DFT results

* Gd₂MnFe₂ (No. 71): MACE-MPA-0 (machine-learned potential) (remark: doubtful: it relaxed to a cell whose proportions differ from the given one's by over 8%; without LO-TO splitting) highest optical phonon frequency at Γ 191 cm-1
* Cs2PdH4 (P42/mnm): optB88-vdW calculated E_g^dir 3.046 eV
* SnH₄ (stannane) (No. 15): optPBE-vdW (remark: without LO-TO splitting) highest optical phonon frequency at Γ 1878 cm-1
* Sr₃FeCu₂O₆ (No. 12), keeping the Ca₃FeCu₂O₆ lattice: HSE12s maximum site-projected spin moment 3.598 μB